Computed values

C4CdHgN4S4 [P1], neutral native carbon interstitial, 28-atom cell, from the pure elements | LAK (remark: doubtful: it includes the strain energy of another functional's geometry) | E_form: 2.40 eV
HfZrCTe [P-3m1], neutral Hf-on-Zr antisite, 32-atom cell | r²SCAN | mean radial displacement of the defect's first coordination shell (positive outward): -0.031 Å | largest atomic shift in the host crystal: 0.032 Å
U4Ir4TlIn [P4/m] | PBEsol+SOC | density of states within about 0.4 eV of the Fermi energy: 1.907 states/eV per atom | maximum atom-resolved spin moment: 0.557 Bohr magnetons | largest orbital moment magnitude on any atom: 0.891 Bohr magnetons | ΔH_mix relative to U2Ir2In (P4/mbm) and U2Ir2Tl (P4/mbm): -0.151 meV atom⁻¹
CdRbSe2Tl [C2/m], substitutional arsenic impurity at the selenium site (3-fold site), 1 in 12 | LDA | total spin magnetic moment of the cell: 0.996 Bohr magnetons | maximum atom-resolved spin moment: 0.484 Bohr magnetons
KRbSe5 [Cm], neutral potassium monovacancy, 28-atom cell | HSE06 | calculated largest energy gap near the Fermi level: 1.574 eV | calculated gap between the highest occupied and lowest unoccupied levels: 0.000 eV
Ag4AsK4P3Rb4 [Cm] | PET-OMAD-S+D3(BJ) (machine-learned potential) | Voigt–Reuss–Hill shear modulus: 15.03 GPa | Hill Young's modulus E_H: 38.19 GPa | Γ-point frequency of the computational cell's topmost phonon branch: 310.9 cm-1 | ΔH_mix relative to RbKAgP (P21/m) and RbKAgAs (P21/m): 0.904 meV atom⁻¹ | Poisson's ratio (Hill): 0.270 | longitudinal wave velocity of the polycrystalline aggregate: 3.362 km/s
Al2Cu4MnZn [P4/mmm], neutral aluminum on the manganese site, 32-atom cell | GGA-PBEsol | density of states within about 0.4 eV of the Fermi energy: 0.359 states/eV per atom | spin polarization ratio near the Fermi energy: -17.50 % | total spin magnetic moment of the cell: 9.162 Bohr magnetons | maximum atom-resolved spin moment: 3.114 Bohr magnetons
TlZnCl3 [C2/m], (001) surface, 19.4 Å film | r²SCAN | calculated bandgap: 4.49 eV
AuBa2ClS2 [C2/m] | r²SCAN (remark: doubtful: the cells may differ in a second way, such as a distortion that only some of them made, so their differences needn't come from the stated change) | m_h* (harmonic average over directions): 1.801 m₀
Ni5GeAs2 [Immm], (001) surface, 5.6 Å film | HSE06 | density of states within about 0.2 eV of the Fermi energy: 0.603 states/eV per atom
Cs2H2SSe [P1], neutral hydrogen monovacancy (next to 1 S), 36-atom cell, from the pure elements | WC (remark: doubtful: it includes the strain energy of another functional's geometry) | E_form: 1.41 eV
(100)-oriented Ac2MgO4 surface [I4/mmm], 5.9 Å film | GGA-PBEsol | VBM depth below vacuum: 3.38 eV
C15 Cr2Hf, neutral hafnium monovacancy, 24-atom cell | mBEEF | density of states within about 0.4 eV of the Fermi energy: 1.051 states/eV per atom
Al4Au2SiY [P4/nmm], substitutional platinum impurity at the gold site (5-fold site), 1 in 8 | vdW-DF-cx | density of states within about 0.4 eV of the Fermi energy: 0.245 states/eV per atom
(110)-oriented Ir4Pt5 surface [I4/mmm], 11.7 Å film | GGA-PBEsol | calculated bandgap: 0.00 eV
(100)-oriented anti-K2NiF4-type Br2K4O surface, 10.2 Å film | PBEsol+D3 (remark: doubtful: it includes the strain energy of another functional's geometry) | surface energy σ: 0.36 J/m^2
MgGaAlO4 [C2/m], Cd substituting for Ga, 1 in 6 | GGA-PBEsol | energy of substitution: 4.40 eV
N2VW [P3m1] | PBEsol+DMFT | largest screened d-shell local moment in the paramagnetic phase: 0.182 Bohr magnetons | largest equal-time local magnetic moment of any d shell: 1.738 Bohr magnetons
CuSbSn [P3m1] | HSE06 | calculated bandgap: 0.00 eV
RuTi3 [Cmcm], substitutional nickel impurity at the ruthenium site, 1 in 8 | optB86b-vdW | density of states within about 0.4 eV of the Fermi energy: 1.068 states/eV per atom
Bi2BrS4Sc [C2/m], neutral bismuth monovacancy, 48-atom cell | HSE06 (remark: doubtful: differences from other cells or methods may come from unequal k-meshes, smearings or other settings) | maximum atom-resolved spin moment: 0.326 Bohr magnetons
(10-10)-oriented hexagonal H3O3Y surface [P63/m], 10.8 Å film | HSE06 | calculated lowest direct bandgap: 5.385 eV
La3Pt8Y [Cm], substitutional silver impurity at the platinum site (site 1 of 4), 1 in 24 | rMS-RPBEl | density of states within about 0.4 eV of the Fermi energy: 0.481 states/eV per atom
NbSe4Te4W3 [P3m1], neutral tungsten on the selenium site (site 2 of 4), 36-atom cell, from the pure elements | HSE06 (remark: doubtful: it includes the strain energy of another functional's geometry) | E_form: 5.59 eV
(010)-oriented Pb3S2Te surface [C2/c], 19.5 Å film | BLYP (remark: doubtful: it includes the strain energy of another functional's geometry) | surface energy σ: 0.13 J/m^2
(100)-oriented CaGe2PtZn surface [I-4m2], 8.3 Å film | r²SCAN | density of states within about 0.2 eV of the Fermi energy: 0.375 states/eV per atom
ZrTiCu2Si4 [P4mm], neutral Cu-on-Zr antisite, 32-atom cell | BLYP | density of states within about 0.4 eV of the Fermi energy: 0.376 states/eV per atom
Ag5Cu3 [P4mm], Fe substituting for Cu (site 1 of 3), 1 in 12 | r²SCAN+rVV10 | density of states within about 0.4 eV of the Fermi energy: 0.328 states/eV per atom | spin polarization ratio near the Fermi energy: -15.88 % | total spin magnetic moment of the cell: 3.215 Bohr magnetons | maximum atom-resolved spin moment: 3.158 Bohr magnetons
(010)-oriented Mo2W3 surface [Fmmm], 6.7 Å film | r²SCAN | surface energy σ: 3.39 J/m^2
Cu2HgSnTe4 [I-42m], W substituting for Hg, 1 in 4 | SOGGA (remark: doubtful: the moment doesn't fit the electron count, so bands are partly filled on this k-mesh) | total spin magnetic moment of the cell: 0.991 Bohr magnetons | maximum atom-resolved spin moment: 0.619 Bohr magnetons
(11-20)-oriented AgMg4PdPt2 surface [R-3m], 6.7 Å film | HSE06 (remark: doubtful: it includes the strain energy of another functional's geometry) | surface energy σ: 1.11 J/m^2
La2Pd3Sn4Zn [C222] | BEEF-vdW | density of states within about 0.4 eV of the Fermi energy: 0.487 states/eV per atom